Computed values

| formula | space group | method | result |
|---|---|---|---|
| Al7CrO10(OH)4 | P2_1, monoclinic | r2SCAN+U | calculated density 3.88 g cm⁻³; signed distance to the hull of all other phases (positive above) 24 meV atom⁻¹ |
| LiAl(CO3)2 | I-42d | HSE06 | ΔHf -1.90 eV atom⁻¹ |
| FeCrSiO5 | C2/c, monoclinic | PBE+U | maximum on-site magnetic moment 3.91 μB; saturation magnetization 0.00 T; energy change from FM to the most stable non-FM ordering -99 meV per magnetic atom |
| NaAuTe | Cmcm | PBEsol, harmonic | minimum PBEsol ω_opt at Γ (< 0 if imaginary) -27 1/cm; PBEsol maximum zone-center phonon frequency without the nonanalytic term 192 1/cm; PBEsol-calculated frequency of the lowest-lying cell-doubling phonon (negative for an unstable mode) -32 1/cm; most negative imaginary-mode wavenumber calculated with the PBEsol functional (0 if none) -32 1/cm; ω_max (PBEsol phonons) 198 1/cm |
| LaPt | Cmcm, orthorhombic | r2SCAN | calculated density 10.96 g cm⁻³; signed distance to the hull of all other phases (positive above) -78 meV atom⁻¹; cohesive energy 6.08 eV atom⁻¹; density of states at the Fermi level 0.74 per eV per atom |
| Fe2RhPt4Cu | P4mm, tetragonal | r2SCAN | V/N 14.0 Å^3/atom |
| LaCdAsO | P4/nmm, tetragonal | r2SCAN+rVV10 | net magnetization 0.00 μ_B/atom |
| CaCuO2 | P4/mmm | HSE06 | net magnetization 0.00 μ_B/atom |